Calculated properties

At the scalar-relativistic Hartree-Fock level, an isolated system of one neutral phosphorus atom and one neutral calcium atom (state: lowest found, energy reference: free atoms) (remark: not checked against measurements) shows a V(r = 1 Å) of 86.19 eV, a V(r = 1.1 Å) of 56.21 eV, a V(r = 1.2 Å) of 37.43 eV, a V(r = 1.3 Å) of 25.66 eV, a V(r = 1.4 Å) of 18.16 eV and a V(r = 1.5 Å) of 13.23 eV.

At the scalar-relativistic r²SCAN level, an isolated system of one neutral beryllium atom and one neutral yttrium atom (state: lowest found, energy reference: free atoms) (remark: not checked against measurements) shows a V(r = 2.4 Å) of -0.789 eV.

According to scalar-relativistic LDA, an isolated system of one neutral niobium atom and one neutral silver atom (state: lowest found, energy reference: free atoms) (remark: not checked against measurements) has a V(r = 2.2 Å) of -1.510 eV and a V(r = 2.4 Å) of -2.106 eV.

At the scalar-relativistic LDA level, an isolated system of one neutral argon atom and one neutral chromium atom (state: lowest found, energy reference: free atoms) (remark: not checked against measurements) shows a V(r = 1.1 Å) of 48.61 eV, a V(r = 1.2 Å) of 32.47 eV, a V(r = 1.3 Å) of 21.74 eV, a V(r = 1.4 Å) of 14.48 eV, a V(r = 1.5 Å) of 9.574 eV and a V(r = 1.6 Å) of 6.315 eV.

At the scalar-relativistic Hartree-Fock level, an isolated pair of neutral O and W atoms (lowest electronic state found, relative to the separate atoms) (remark: not checked against measurements; lacks spin-orbit coupling, which matters here) shows a V(r = 1.4 Å) of 1.096 eV and a V(r = 1.5 Å) of -1.151 eV.

According to scalar-relativistic r²SCAN, an isolated system of one neutral osmium atom and one neutral bismuth atom (state: lowest found, energy reference: free atoms) (remark: not checked against measurements) has a V(r = 0.45 Å) of 8212.6 eV, a V(r = 0.5 Å) of 5704.8 eV, a V(r = 0.6 Å) of 2981.6 eV, a V(r = 0.7 Å) of 1676.7 eV, a V(r = 0.8 Å) of 984.9 eV and a V(r = 0.9 Å) of 599.7 eV.

At the scalar-relativistic r²SCAN level, an isolated system of one neutral silver atom and one neutral lutetium atom (state: lowest found, energy reference: free atoms) (remark: not checked against measurements) shows a V(r = 0.4 Å) of 7524.9 eV, a V(r = 0.45 Å) of 5215.0 eV, a V(r = 0.5 Å) of 3659.5 eV, a V(r = 0.6 Å) of 1946.9 eV, a V(r = 0.7 Å) of 1105.7 eV and a V(r = 0.8 Å) of 642.2 eV.

At the scalar-relativistic PBE0 level, an isolated pair of neutral Te and Hf atoms (lowest electronic state found, relative to the separate atoms) (remark: not checked against measurements) shows a V(r = 0.9 Å) of 450.1 eV and a V(r = 1 Å) of 288.4 eV.

At the scalar-relativistic PBE0 level, an isolated pair of neutral Sb and Te atoms (lowest electronic state found, relative to the separate atoms) (remark: not checked against measurements) shows a V(r = 2.4 Å) of -2.531 eV.

At the scalar-relativistic CCSD(T) level, an isolated system of one neutral zinc atom and one neutral technetium atom (state: lowest found, energy reference: free atoms) (remark: not checked against measurements) shows a V(r = 0.7 Å) of 585.0 eV, a V(r = 0.8 Å) of 343.3 eV, a V(r = 0.9 Å) of 211.6 eV, a V(r = 1 Å) of 134.2 eV, a V(r = 1.1 Å) of 86.23 eV and a V(r = 1.2 Å) of 55.96 eV.

At the scalar-relativistic r²SCAN level, an isolated system of one neutral beryllium atom and one neutral rubidium atom (state: lowest found, energy reference: free atoms) (remark: not checked against measurements) shows a V(r = 0.35 Å) of 932.9 eV, a V(r = 0.4 Å) of 674.8 eV, a V(r = 0.45 Å) of 494.5 eV, a V(r = 0.5 Å) of 369.3 eV, a V(r = 0.6 Å) of 219.3 eV and a V(r = 0.7 Å) of 140.5 eV.

At the scalar-relativistic PBE0 level, an isolated system of one neutral tellurium atom and one neutral lanthanum atom (state: lowest found, energy reference: free atoms) (remark: not checked against measurements) shows a V(r = 0.8 Å) of 784.5 eV, a V(r = 0.9 Å) of 502.2 eV, a V(r = 1 Å) of 327.8 eV, a V(r = 1.1 Å) of 221.2 eV, a V(r = 1.2 Å) of 153.2 eV and a V(r = 1.3 Å) of 107.5 eV.

According to scalar-relativistic MP2, an isolated system of one neutral boron atom and one neutral germanium atom (state: lowest found, energy reference: free atoms) (remark: not checked against measurements) has a V(r = 0.35 Å) of 927.4 eV, a V(r = 0.4 Å) of 672.3 eV, a V(r = 0.45 Å) of 487.6 eV, a V(r = 0.5 Å) of 354.7 eV, a V(r = 0.6 Å) of 194.8 eV and a V(r = 0.7 Å) of 114.0 eV.

According to scalar-relativistic MP2, an isolated system of one neutral niobium atom and one neutral cadmium atom (state: lowest found, energy reference: free atoms) (remark: not checked against measurements) has a V(r = 1.6 Å) of 19.04 eV, a V(r = 1.8 Å) of 8.685 eV, a V(r = 2 Å) of 3.573 eV, a V(r = 2.2 Å) of 1.278 eV, a V(r = 2.6 Å) of -0.261 eV and a V(r = 2.8 Å) of -0.417 eV.

According to scalar-relativistic PBE0, an isolated system of one neutral hydrogen atom and one neutral magnesium atom (state: lowest found, energy reference: free atoms) (remark: not checked against measurements) has a V(r = 0.05 Å) of 2541.3 eV, a V(r = 0.07 Å) of 1641.2 eV, a V(r = 0.1 Å) of 997.6 eV, a V(r = 0.125 Å) of 710.8 eV, a V(r = 0.15 Å) of 527.0 eV and a V(r = 0.2 Å) of 312.7 eV.

According to scalar-relativistic CCSD(T), an isolated system of one neutral vanadium atom and one neutral gallium atom (state: lowest found, energy reference: free atoms) (remark: not checked against measurements; less sure, as one determinant describes the pair poorly) has a V(r = 1.5 Å) of 11.11 eV.

At the scalar-relativistic ωB97M-V level, an isolated pair of neutral Mg and Ru atoms (lowest electronic state found, relative to the separate atoms) (remark: not checked against measurements) shows a V(r = 1.8 Å) of 2.300 eV, a V(r = 2 Å) of 0.340 eV, a V(r = 2.2 Å) of -0.380 eV and a V(r = 2.4 Å) of -0.546 eV.

According to scalar-relativistic LDA, an isolated system of one neutral chlorine atom and one neutral iron atom (state: lowest found, energy reference: free atoms) (remark: not checked against measurements) has a V(r = 0.2 Å) of 8426.4 eV, a V(r = 0.25 Å) of 5295.4 eV, a V(r = 0.3 Å) of 3461.7 eV, a V(r = 0.35 Å) of 2338.7 eV, a V(r = 0.4 Å) of 1621.9 eV and a V(r = 0.45 Å) of 1158.9 eV.

According to scalar-relativistic r²SCAN, an isolated pair of neutral K and Fe atoms (lowest electronic state found, relative to the separate atoms) (remark: not checked against measurements) has a V(r = 1.1 Å) of 42.52 eV, a V(r = 1.2 Å) of 27.35 eV, a V(r = 1.3 Å) of 17.52 eV, a V(r = 1.4 Å) of 11.26 eV, a V(r = 1.5 Å) of 7.367 eV and a V(r = 1.6 Å) of 5.019 eV.

At the scalar-relativistic CCSD(T) level, an isolated system of one neutral oxygen atom and one neutral gallium atom (state: lowest found, energy reference: free atoms) (remark: not checked against measurements) shows a V(r = 1 Å) of 31.51 eV, a V(r = 1.1 Å) of 16.09 eV, a V(r = 1.2 Å) of 6.719 eV, a V(r = 1.3 Å) of 1.239 eV, a V(r = 1.4 Å) of -1.807 eV and a V(r = 1.5 Å) of -3.331 eV.

According to scalar-relativistic ωB97M-V, an isolated system of one neutral indium atom and one neutral barium atom (state: lowest found, energy reference: free atoms) (remark: not checked against measurements) has a V(r = 0.35 Å) of 9810.2 eV, a V(r = 0.4 Å) of 6864.7 eV, a V(r = 0.45 Å) of 4938.0 eV, a V(r = 0.5 Å) of 3639.3 eV, a V(r = 0.6 Å) of 2029.6 eV and a V(r = 0.7 Å) of 1200.0 eV.

At the scalar-relativistic PBE0 level, an isolated system of one neutral nitrogen atom and one neutral osmium atom (state: lowest found, energy reference: free atoms) (remark: not checked against measurements) shows a V(r = 0.2 Å) of 8346.3 eV, a V(r = 0.25 Å) of 5117.3 eV, a V(r = 0.3 Å) of 3332.3 eV, a V(r = 0.35 Å) of 2232.4 eV, a V(r = 0.4 Å) of 1538.8 eV and a V(r = 0.45 Å) of 1092.7 eV.

According to scalar-relativistic CCSD(T), an isolated system of one neutral gallium atom and one neutral thallium atom (state: lowest found, energy reference: free atoms) (remark: not checked against measurements) has a V(r = 0.8 Å) of 540.1 eV, a V(r = 0.9 Å) of 336.7 eV and a V(r = 1 Å) of 212.9 eV.

At the scalar-relativistic Hartree-Fock level, an isolated pair of neutral Be and Pd atoms (lowest electronic state found, relative to the separate atoms) (remark: not checked against measurements) shows a V(r = 0.4 Å) of 742.8 eV, a V(r = 0.45 Å) of 535.1 eV, a V(r = 0.5 Å) of 395.8 eV, a V(r = 0.6 Å) of 229.8 eV, a V(r = 0.7 Å) of 138.8 eV and a V(r = 0.8 Å) of 84.54 eV.

According to scalar-relativistic MP2, an isolated system of one neutral calcium atom and one neutral thallium atom (state: lowest found, energy reference: free atoms) (remark: not checked against measurements) has a V(r = 0.4 Å) of 4295.6 eV, a V(r = 0.45 Å) of 3043.1 eV, a V(r = 0.5 Å) of 2220.0 eV, a V(r = 0.6 Å) of 1261.0 eV, a V(r = 0.7 Å) of 738.6 eV and a V(r = 0.8 Å) of 446.0 eV.

At the scalar-relativistic ωB97M-V level, an isolated system of one neutral technetium atom and one neutral tellurium atom (state: lowest found, energy reference: free atoms) (remark: not checked against measurements) shows a V(r = 1.4 Å) of 49.13 eV, a V(r = 1.5 Å) of 31.68 eV, a V(r = 1.6 Å) of 19.56 eV, a V(r = 1.8 Å) of 6.369 eV, a V(r = 2 Å) of 0.444 eV and a V(r = 2.2 Å) of -2.031 eV.

At the scalar-relativistic ωB97M-V level, an isolated pair of neutral F and K atoms (lowest electronic state found, relative to the separate atoms) (remark: not checked against measurements) shows a V(r = 0.125 Å) of 8774.1 eV, a V(r = 0.15 Å) of 6460.2 eV, a V(r = 0.2 Å) of 3790.4 eV, a V(r = 0.25 Å) of 2378.5 eV, a V(r = 0.3 Å) of 1581.4 eV and a V(r = 0.35 Å) of 1108.7 eV.

According to scalar-relativistic r²SCAN, an isolated system of one neutral nickel atom and one neutral lanthanum atom (state: lowest found, energy reference: free atoms) (remark: not checked against measurements; r2SCAN's free La atom has a configuration that isn't the lowest in CCSD(T)) has a V(r = 1 Å) of 139.2 eV, a V(r = 1.1 Å) of 82.44 eV, a V(r = 1.2 Å) of 48.92 eV, a V(r = 1.3 Å) of 28.47 eV, a V(r = 1.4 Å) of 15.72 eV and a V(r = 1.5 Å) of 7.754 eV.

At the scalar-relativistic r²SCAN level, an isolated system of one neutral xenon atom and one neutral barium atom (state: lowest found, energy reference: free atoms) (remark: not checked against measurements) shows a V(r = 0.35 Å) of 10633.9 eV, a V(r = 0.4 Å) of 7366.4 eV, a V(r = 0.45 Å) of 5270.8 eV, a V(r = 0.5 Å) of 3833.9 eV, a V(r = 0.6 Å) of 2105.4 eV and a V(r = 0.7 Å) of 1284.3 eV.

According to scalar-relativistic ωB97M-V, an isolated pair of neutral Be and Ta atoms (lowest electronic state found, relative to the separate atoms) (remark: not checked against measurements) has a V(r = 0.15 Å) of 8662.9 eV, a V(r = 0.2 Å) of 4776.3 eV, a V(r = 0.25 Å) of 2894.1 eV, a V(r = 0.3 Å) of 1885.7 eV, a V(r = 0.35 Å) of 1285.3 eV and a V(r = 0.4 Å) of 899.0 eV.

At the scalar-relativistic MP2 level, an isolated pair of neutral Ca and I atoms (lowest electronic state found, relative to the separate atoms) (remark: not checked against measurements) shows a V(r = 0.25 Å) of 10850.7 eV, a V(r = 0.3 Å) of 7062.2 eV, a V(r = 0.35 Å) of 4766.0 eV, a V(r = 0.4 Å) of 3353.8 eV, a V(r = 0.45 Å) of 2446.1 eV and a V(r = 0.5 Å) of 1834.5 eV.

According to scalar-relativistic ωB97M-V, an isolated pair of neutral Cr and Pd atoms (lowest electronic state found, relative to the separate atoms) (remark: not checked against measurements) has a V(r = 2 Å) of -0.235 eV and a V(r = 2.2 Å) of -0.797 eV.